Task: estimate the r2SCAN result for YZnGaO4 (P21/c).
Answer: magnetization M 0.0 μ_B/atom

Q: What does r2SCAN give for YScMnNiIr (P4/nmm, no. 129) (remark: the magnetic order is undecided)?
A: The magnetization M is 0.9 μ_B/atom.

Q: What does r2SCAN give for Cu6WO6F6 (R-3, no. 148)?
A: The magnetization M is 0.0 μ_B/atom.

Task: estimate the PBEsol result for Mo3Mn3C (Fd-3m).
Answer: magnetization M 0.1 μ_B/atom

Q: What does r²SCAN+rVV10 give for MgCoCuZn2As3 (R-3m, no. 166) (remark: the magnetic order is undecided)?
A: The magnetization M is 0.0 μ_B/atom.

Task: estimate the r²SCAN+rVV10 result for sudovikovite (PtSe2).
Answer: magnetization M 0.0 μ_B/atom

Q: What does r²SCAN+rVV10 give for bismuth molybdenum oxide (Bi2Mo3O12) (P21/c, no. 14)?
A: The magnetization M is 0.0 μ_B/atom.

Task: estimate the r2SCAN result for TiWF6 (P-1) (remark: the magnetic order is undecided).
Answer: magnetization M 0.5 μ_B/atom

Task: estimate the r²SCAN+U result for Mn3SiO8 (C2/m, no. 12).
Answer: magnetization M 0.0 μ_B/atom

Task: estimate the r²SCAN+rVV10 result for AlSnO2 (P21/c).
Answer: magnetization M 0.0 μ_B/atom

Q: What does r²SCAN+rVV10 give for LiCuBeSiO4 (I-4, no. 82)?
A: The magnetization M is 0.0 μ_B/atom.

Task: estimate the r2SCAN result for strontium molybdenum oxide (SrMo2O7) (P1, no. 1).
Answer: magnetization M 0.0 μ_B/atom

Task: estimate the r2SCAN result for magnesium iron indium nitride (Mg3FeInN4) (Pna21, no. 33).
Answer: magnetization M 0.0 μ_B/atom

Q: What does r²SCAN+U give for sodium chromium oxide (Na3CrO4) (Pnma, no. 62) (remark: the magnetic order is undecided)?
A: The magnetization M is 0.1 μ_B/atom.

Task: estimate the r2SCAN result for BiInO3 (Pbam).
Answer: magnetization M 0.0 μ_B/atom

Task: estimate the r²SCAN+rVV10 result for SiSe3 (Cmcm, no. 63).
Answer: magnetization M 0.0 μ_B/atom

Q: What does r2SCAN give for barium nickel palladium oxide (Ba2Ni2PdO5) (I-4m2, no. 119)?
A: The magnetization M is 0.0 μ_B/atom.

Task: estimate the r2SCAN result for zinc-blende CrN.
Answer: magnetization M 1.1 μ_B/atom

Q: What does r2SCAN give for Fe5Co2Al7 (P4/mmm)?
A: The magnetization M is 0.0 μ_B/atom.

Q: What does r2SCAN give for Sc4BBi2 (P-3m1, no. 164)?
A: The magnetization M is 0.0 μ_B/atom.

Task: estimate the r²SCAN+U result for SrYMnFeO6 (R3).
Answer: magnetization M 0.8 μ_B/atom

Q: What does r2SCAN give for intermetallic Co3Ni4Pd (R-3m, no. 166)?
A: The magnetization M is 1.1 μ_B/atom.

Task: estimate the r2SCAN result for Sr2ZnO2(SeO4) (P21/c, no. 14).
Answer: magnetization M 0.0 μ_B/atom

Q: What does r²SCAN+rVV10 give for MgSi2Se5 (P1)?
A: The magnetization M is 0.0 μ_B/atom.